First-principles data

Q: What does optB88-vdW//rev-vdW-DF2 give for the reaction SiClF2* → SiF2* + Cl* on Si-terminated ZrSi2(021) (axes c < a < b) (remark: the same calculation in rev-vdW-DF2 missed its lab check)?
A: The forward barrier Ea,fwd, referenced to the adsorbed reactant is 0.57 eV.

Q: What does RPBE//rev-vdW-DF2 give for the reaction Rh(C2H4)2(acac)* → Rh(CH3C(O)CHC(CH2)O)(C2H4)2* + H* on Rh(111) precovered with 7.6 CO per nm² (1.57 nm² cell, acac: acetylacetonate) (remark: the reactant is unbound in this method, so this means little)?
A: The forward barrier Ea,fwd, referenced to the adsorbed reactant is 0.69 eV.

Task: estimate the rev-vdW-DF2 result for the reaction N2H4* → 2 NH2* on Mo(110) precovered with 3.6 PF3 per nm² (1.12 nm² cell) (remark: this method missed its lab check on clean surfaces' barriers).
Answer: forward barrier Ea,fwd, referenced to the adsorbed reactant 0.42 eV, reverse activation energy relative to the separately adsorbed products 2.72 eV and difference in gas-referenced transition-state energy between the covered and clean surfaces (covered − clean) -0.52 eV

Q: What does rev-vdW-DF2 give for the reaction Hf(cyclo[CCHCHCHCH])Cp(NH)* → Hf(cyclo[CCHCHCHCH])(Cp)* + NH* on Hf/N-terminated HfN(100) (remark: this method missed its lab check)?
A: The forward barrier Ea,fwd, referenced to the adsorbed reactant is 2.28 eV.

Task: estimate the RPBE//rev-vdW-DF2 result for H loss from adsorbed SiHCl3 to give SiCl3* and H* on the Co/Si termination of CoSi(100) after preadsorption of 3.4 CH2CHCH2/nm² (slab cell with a surface area of 1.17 nm²) (remark: the layer rearranges into a higher form than its reference, and a lower one may exist; the reactant is unbound in this method, so this means little).
Answer: forward barrier Ea,fwd, referenced to the adsorbed reactant 0.12 eV

Q: What does r²SCAN+rVV10//rev-vdW-DF2 give for Si3H8(ads) → SiH3SiH2SiH2(ads) + H(ads) on tetragonal WSi2(112) (Si termination, Si precoverage 9.6 nm⁻²) (slab cell with a surface area of 1.24 nm²) (remark: the same calculation in rev-vdW-DF2 missed its lab check on clean surfaces' barriers)?
A: The forward barrier Ea,fwd, referenced to the adsorbed reactant is 0.44 eV, the transition-state level on the energy profile, with the gas-phase reactant as zero is -0.31 eV and the difference in gas-referenced transition-state energy between the covered and clean surfaces (covered − clean) is -0.06 eV.

Q: What does RPBE//rev-vdW-DF2 give for the dissociation of adsorbed Al(CH3)2Cl2 into adsorbed Al(CH3)Cl2 and CH3 on the Al-terminated NiAl(100) surface (remark: the barrier may be too low, as DFT didn't follow the whole path)?
A: The forward barrier Ea,fwd, referenced to the adsorbed reactant is 0.54 eV.

Q: What does optB88-vdW//rev-vdW-DF2 give for the reaction Zr(CH3CH(CH2)CH3)CpCl2* → ZrCpCl2* + CH3CH(CH2)CH3* on Al-terminated D023-ZrAl3(110) (remark: the same calculation in rev-vdW-DF2 missed its lab check; the barrier may be too low, as DFT didn't follow the whole path)?
A: The forward barrier Ea,fwd, referenced to the adsorbed reactant is 0.07 eV.

Q: What does optB88-vdW//rev-vdW-DF2 give for the reaction Si2H6* → 2 SiH3* on Si-terminated IrSi(011) (axes b < a < c) precovered with 2.5 CH2CHCH2 per nm² (slab cell with a surface area of 1.57 nm²) (remark: the same calculation in rev-vdW-DF2 missed its lab check on clean surfaces' barriers; it may split as it lands; the path may rise further; only an estimate, as no saddle converged)?
A: The forward barrier Ea,fwd, referenced to the adsorbed reactant is 0.39 eV.

Q: What does optB88-vdW//rev-vdW-DF2 give for the reaction Ir(CH2CHCHCH2)(Cp)* → Ir(CH2CHCCH2)(Cp)* + H* on Ir(111) precovered with 5.6 NH per nm² (slab cell with a surface area of 1.61 nm²) (remark: the same calculation in rev-vdW-DF2 missed its lab check on clean surfaces' barriers; the layer rearranges into a lower form than its reference; the layer has a lower arrangement that the search missed; counts from the reactant's rearranged layer; the top may be too high, as its layer is in a higher form than the reactant's; the search may have missed a lower arrangement of the layer)?
A: The forward barrier Ea,fwd, referenced to the adsorbed reactant is 1.22 eV.

Task: estimate the r²SCAN+rVV10//rev-vdW-DF2 result for dissociation of adsorbed Pt(cyclo[C(CH2)CHCHCHCH])(CH3)3 into Pt(CH3)3* and cyclo[C(CH2)CHCHCHCH]* on Pt(111) (remark: the same calculation in rev-vdW-DF2 missed its lab check; an adsorbate's ring lies on the surface, and has nearly left its metal).
Answer: forward barrier Ea,fwd, referenced to the adsorbed reactant 0.05 eV

Task: estimate the RPBE//rev-vdW-DF2 result for the reaction RuCl2(CO)2* → RuCl(CO)2* + Cl* on Al/Ru-terminated RuAl(110).
Answer: forward barrier Ea,fwd, referenced to the adsorbed reactant 0.16 eV

Task: estimate the RPBE//rev-vdW-DF2 result for the decomposition of adsorbed CH2CHCH2 to adsorbed CH2CCH2 and adsorbed H on silicon-terminated NiSi2(111) with 2.6 preadsorbed silicon atoms per square nanometer (slab cell with a surface area of 1.15 nm²) (remark: the surface itself rearranges).
Answer: forward barrier Ea,fwd, referenced to the adsorbed reactant 1.44 eV, reverse activation energy relative to the separately adsorbed products 1.55 eV and difference in gas-referenced transition-state energy between the covered and clean surfaces (covered − clean) 0.24 eV

Task: estimate the optB88-vdW//rev-vdW-DF2 result for the reaction Si2H6* → SiH3SiH2* + H* on Si-terminated tetragonal MoSi2(112) precovered with 6.5 Br per nm² (1.24 nm² cell) (remark: the same calculation in rev-vdW-DF2 missed its lab check on clean surfaces' barriers; the surface itself rearranges; the layer has a lower arrangement that the search missed).
Answer: forward barrier Ea,fwd, referenced to the adsorbed reactant 1.01 eV

Task: estimate the optB88-vdW//rev-vdW-DF2 result for Si3H8* scission to SiH3SiH2SiH2* + H* over Ni-terminated δ-phase Ni2Si (100) (lattice axes b < a < c) carrying 2.9 preadsorbed PF3 per nm² (slab cell with a surface area of 1.05 nm²) (remark: the same calculation in rev-vdW-DF2 missed its lab check on clean surfaces' barriers; the layer rearranges into a higher form than its reference, and a lower one may exist; an adsorbate has partly split; it may split as it lands).
Answer: forward barrier Ea,fwd, referenced to the adsorbed reactant 0.06 eV

Q: What does r²SCAN+rVV10//rev-vdW-DF2 give for Ru(CO)4* dissociation into Ru(CO)3* and CO* on H-precovered Ru(0001) (9.8 H/nm²) (slab cell with a surface area of 1.02 nm²) (remark: the same calculation in rev-vdW-DF2 missed its lab check on clean surfaces' barriers; a ligand is bound by another atom than usual; it may split as it lands)?
A: The forward barrier Ea,fwd, referenced to the adsorbed reactant is 0.20 eV.

Task: estimate the r²SCAN+rVV10//rev-vdW-DF2 result for the reaction Sc(acac)3* → Sc(acac)2* + acac* on Al/Sc-terminated Al3Sc(111) precovered with 6.9 H per nm² (2.03 nm² cell, acac: acetylacetonate) (remark: the same calculation in rev-vdW-DF2 missed its lab check on clean surfaces' barriers; the search may have missed a lower arrangement of the layer; DFT didn't follow the whole path).
Answer: forward barrier Ea,fwd, referenced to the adsorbed reactant 1.40 eV, transition-state level on the energy profile, with the gas-phase reactant as zero -0.91 eV and difference in gas-referenced transition-state energy between the covered and clean surfaces (covered − clean) 1.47 eV

Task: estimate the rev-vdW-DF2 result for the reaction MoI4* → MoI3* + I* on Si-terminated Mo5Si3(110) (remark: this method missed its lab check; it probably has a faster way to split; only an estimate, as no saddle converged).
Answer: forward barrier Ea,fwd, referenced to the adsorbed reactant 0.34 eV and transition-state level on the energy profile, with the gas-phase reactant as zero -3.35 eV

Q: What does optB88-vdW//rev-vdW-DF2 give for the reaction Si2Cl6* → SiCl2SiCl3* + Cl* on Ni/Si-terminated NiSi(111) precovered with 2.6 PF3 per nm² (1.16 nm² cell) (remark: the same calculation in rev-vdW-DF2 missed its lab check on clean surfaces' barriers; the saddle is mainly another motion than the bond's breaking)?
A: The forward barrier Ea,fwd, referenced to the adsorbed reactant is 0.58 eV, the transition-state level on the energy profile, with the gas-phase reactant as zero is -0.09 eV and the difference in gas-referenced transition-state energy between the covered and clean surfaces (covered − clean) is 0.17 eV.

Task: estimate the RPBE//rev-vdW-DF2 result for the reaction Si3H8* → SiH3SiH2* + SiH3* on Si-terminated CoSi2(111) precovered with 3.4 acac per nm² (1.49 nm² cell, acac: acetylacetonate) (remark: the layer has a lower arrangement that the search missed; the barrier may be too low, as DFT didn't follow the whole path; the reactant is unbound in this method, so this means little).
Answer: forward barrier Ea,fwd, referenced to the adsorbed reactant 2.18 eV

Q: What does RPBE//rev-vdW-DF2 give for the reaction Hf(N(CH3)2)2(Cp)* → Hf(N(CH3)2)2* + (Cp)* on Si-terminated HfSi(210) (axes b < c < a) (remark: DFT didn't follow the whole path)?
A: The forward barrier Ea,fwd, referenced to the adsorbed reactant is 1.26 eV.

Q: What does optB88-vdW//rev-vdW-DF2 give for the decomposition of adsorbed CH3C(CH2)(CH3)N to adsorbed CH3C(CH2)CH3 and adsorbed N on silicon-terminated Mo3Si(110) with 14.8 preadsorbed silicon atoms per square nanometer (slab cell with a surface area of 1.35 nm²) (remark: the same calculation in rev-vdW-DF2 missed its lab check on clean surfaces' barriers; the surface itself rearranges; an adsorbed state may be short-lived; the layer has a lower arrangement that the search missed; the layer rearranges into a lower form than its reference; the barrier may be too low, as DFT didn't follow the whole path)?
A: The forward barrier Ea,fwd, referenced to the adsorbed reactant is 0.92 eV.

Q: What does rev-vdW-DF2 give for the reaction Ti(N(CH3)2)2Cl2* → Ti(CH3NCH2)(N(CH3)2)Cl2* + H* on Al-terminated Al3Ti(110) precovered with 17.1 H per nm² (slab cell with a surface area of 1.4 nm²) (remark: this method missed its lab check on clean surfaces' barriers; the layer rearranges into a higher form than its reference, and a lower one may exist; the barrier may be far too high, as the path may not begin at the reactant's lowest pose; the search may have missed a lower arrangement of the layer; the barrier may be too low, as DFT didn't follow the whole path)?
A: The forward barrier Ea,fwd, referenced to the adsorbed reactant is 1.26 eV.

Q: What does RPBE//rev-vdW-DF2 give for the reaction Ti(N(CH3)2)2Cl2* → Ti(CH3NCH2)(N(CH3)2)Cl2* + H* on Si-terminated C54-TiSi2(111) precovered with 8.8 Cl per nm² (1.36 nm² cell) (remark: the surface itself rearranges; the layer rearranges into a lower form than its reference; the barrier may be too high, as the path starts above the reactants' lowest state; counts from the reactant's rearranged layer; the top may be too high, as its layer is in a higher form than the reactant's; the search may have missed a lower arrangement of the layer; may include a further rebuilding of the surface; the reactant is unbound in this method, so this means little)?
A: The forward barrier Ea,fwd, referenced to the adsorbed reactant is 2.26 eV.

Q: What does optB88-vdW//rev-vdW-DF2 give for the reaction AlH(CH3)Cl* → Al(CH3)Cl* + H* on Al-terminated Ni2Al3(10-11) (remark: the same calculation in rev-vdW-DF2 missed its lab check)?
A: The forward barrier Ea,fwd, referenced to the adsorbed reactant is 0.44 eV and the transition-state level on the energy profile, with the gas-phase reactant as zero is -1.91 eV.

Task: estimate the RPBE//rev-vdW-DF2 result for the transfer of one hydrogen atom from AlH(CH3)2* to the surface, leaving Al(CH3)2*, on Al/Rh-terminated RhAl(110) at an initial coverage of 15.8 Al* per nm² (slab cell with a surface area of 1.01 nm²) (remark: the surface itself rearranges).
Answer: forward barrier Ea,fwd, referenced to the adsorbed reactant 0.31 eV, reverse activation energy relative to the separately adsorbed products 0.11 eV and transition-state level on the energy profile, with the gas-phase reactant as zero -0.53 eV

Q: What does optB88-vdW//rev-vdW-DF2 give for the decomposition Al(C2H5)2I* → Al(C2H5)I* + C2H5* on CuAl(001) in its η2 phase (Al/Cu-terminated, axes b < c < a) (remark: the same calculation in rev-vdW-DF2 missed its lab check)?
A: The forward barrier Ea,fwd, referenced to the adsorbed reactant is 0.12 eV and the transition-state level on the energy profile, with the gas-phase reactant as zero is -1.86 eV.

Task: estimate the r²SCAN+rVV10//rev-vdW-DF2 result for the reaction TiCpCl3* → TiCpCl2* + Cl* on Al-terminated γ-TiAl(110) precovered with 7.3 CH3 per nm² (slab cell with a surface area of 1.37 nm²) (remark: the same calculation in rev-vdW-DF2 missed its lab check on clean surfaces' barriers; the surface itself rearranges; the energy of spin polarization is rev-vdW-DF2's; the layer rearranges into a lower form than its reference; counts from the reactant's rearranged layer; the slab's lower magnetic state isn't used).
Answer: forward barrier Ea,fwd, referenced to the adsorbed reactant 1.20 eV

Task: estimate the optB88-vdW//rev-vdW-DF2 result for the reaction Pt(CH2CHCH2)(CH2CHCH)* → Pt(CH2CHCH2)* + CH2CHCH* on Si-terminated PtSi(011) (axes b < a < c) (remark: the same calculation in rev-vdW-DF2 missed its lab check; the barrier may be far too high, as the path may not begin at the reactant's lowest pose).
Answer: forward barrier Ea,fwd, referenced to the adsorbed reactant 0.37 eV

Task: estimate the optB88-vdW//rev-vdW-DF2 result for the CH3CHCH2NCH3* → CH3CHCHNCH3* + H* step on a θ-CuAl2(101) slab with mixed Al/Cu termination (remark: the same calculation in rev-vdW-DF2 missed its lab check; the surface itself rearranges).
Answer: forward barrier Ea,fwd, referenced to the adsorbed reactant 1.10 eV

Q: What does rev-vdW-DF2 give for the process Mo(NH3)Br(a) → Mo(HBr)(NH2)(a) on a β-Mo2N(001) slab terminated by Mo/N (remark: this method missed its lab check; the path's real top is probably higher; only an estimate, as no saddle converged)?
A: The forward barrier Ea,fwd, referenced to the adsorbed reactant is 2.59 eV.

Task: estimate the RPBE//rev-vdW-DF2 result for the cleavage of adsorbed SiH3CH3 to adsorbed SiH2CH3 plus adsorbed H on Ru/Si-terminated CsCl-type RuSi(110) precovered to 3.1 PF3 per nm² (slab cell with a surface area of 0.97 nm²) (remark: it may split as it lands).
Answer: forward barrier Ea,fwd, referenced to the adsorbed reactant 0.30 eV